Calculated properties

r2SCAN with HSE06's shift predicts that melt-quenched amorphous Ge18Si18Te64 (remark: a learned potential made the glass) has a refractive index at 1550 nm of 3.599. r2SCAN with HSE06's shift predicts that amorphous Ge49Sb7Te31S13 (remark: a learned potential made the glass; this method failed a lab check: Tauc gap, between like materials) has a theoretical Tauc gap of 0.406 eV. r2SCAN+rVV10 predicts that melt-quenched amorphous (TiO2)0.734(Nb2O5)0.152(Bi2O3)0.114 (remark: a learned potential made the glass) has a density of 5.254 g/cm³, a Young's modulus of 101 GPa, a mean coordination of the cations of 5.85, a mean bond length of 2.036 Å and a formation energy of -2.90 eV/atom. r2SCAN+rVV10 gives melt-quenched amorphous (SiO2)0.58(GeO2)0.3(ZrO2)0.12 (remark: a learned potential made the glass) a density of 2.984 g/cm³, a Young's modulus of 56.4 GPa, a mean coordination of the cations of 4.12, a mean bond length of 1.714 Å and a formation energy of -2.65 eV/atom. r2SCAN with HSE06's shift gives amorphous As10Se60S30 (remark: a learned potential made the glass; this method failed a lab check: Tauc gap, between like materials) a theoretical Tauc gap of 1.57 eV. r2SCAN gives a-Fe82Ga6B12 (remark: a learned potential made the glass) a density of 7.512 g/cm³, a mean coordination of 12.3, a mean bond length of 2.528 Å and a formation energy of 0.0527 eV/atom. r2SCAN gives melt-quenched amorphous (HfO2)0.726(Lu2O3)0.274 (remark: a learned potential made the glass) a static dielectric constant of 18.2. r2SCAN with HSE06's shift predicts that amorphous Si62Al30Y8 oxide (remark: a learned potential made the glass) has a theoretical Tauc gap of 6.58 eV and a refractive index at 633 nm of 1.571. r2SCAN+rVV10 gives melt-quenched amorphous Ag16Si26S58 (remark: a learned potential made the glass) a density of 3.203 g/cm³, a Young's modulus of 30.7 GPa, a mean coordination of 3.25, a mean bond length of 2.335 Å and a formation energy of -0.485 eV/atom. r2SCAN+rVV10 predicts that melt-quenched amorphous Ge31Te19Se50 (remark: a learned potential made the glass) has a density of 4.563 g/cm³, a Young's modulus of 17.8 GPa, a mean coordination of 2.63, a mean bond length of 2.453 Å and a formation energy of -0.137 eV/atom. r2SCAN+rVV10 gives melt-quenched amorphous Si0.77Mg0.23O0.742N0.685 (remark: a learned potential made the glass) a density of 2.831 g/cm³, a Young's modulus of 150 GPa, a mean coordination of the cations of 4.18, a mean bond length of 1.793 Å and a formation energy of -2.01 eV/atom. r2SCAN predicts that amorphous Si62Zn22P16 oxide (remark: a learned potential made the glass) has a static dielectric constant of 4.76.